First-principles data

With DFT (PBEsol), we obtain for the (11-20) surface of CuZnS2 (P3m1) (7.3 Å film) a work function of 5.9 eV.
Calculations on monoclinic SO6I2 (C2/c) with DFT-LDA yield a calculated smallest direct gap of 1.850 eV.
With DFT (PBEsol), we obtain for trigonal ordered Cd0.5Hg0.5Se (P3m1) a lattice constant a of 4.327 Å, a lattice constant c of 7.057 Å, a density of 6.835 g/cm³, a mean distance to the nearest neighbour of 2.645 Å and a shortest distance between two atoms of 2.640 Å.
Calculations on a nanosheet of alpha-hafnium nitride bromide (1 layer) with DFT (PBE) yield an ionization energy of 6.1 eV.
Calculations on orthorhombic RuSeTe (Pmn21) with DFT (PBE) yield a volume of 21 Å³/atom.
Calculations on trigonal ZnAl2 (P-3m1) with MACE-MPA-0 (machine-learned potential) yield a volume of 16 Å³/atom.
With DFT (PBEsol), we obtain for tetragonal InSn (P4/mmm) a density of states within about 0.4 eV of the Fermi level of 0.520 states/eV per atom.
Calculations on the (11-20) surface of trigonal Ga2AlAs3 (P3m1) (4.0 Å film) with WC yield an ionization energy of 5.3 eV.